First-principles data

Calculations on Sr2TiRuO6 (space group I4/m, no. 87) with SCAN yield an atomic volume of 12.0 Å3/atom.
With GGA-PBEsol, we obtain for CsCd4As3 (space group C2/m, no. 12) a DOS within ~0.4 eV of EF of 0.086 states/eV per atom.
Calculations on the (010) facet of GaAlN2 (space group Cm, no. 8) (6.3 Å film) with GGA-PBE yield an ionisation energy of 5.86 eV.
Calculations on the (11-20) facet of YbTlSSe (space group R3m, no. 160) (4.2 Å film) with GGA-PBE yield a surface energy per unit area of 0.41 J/m².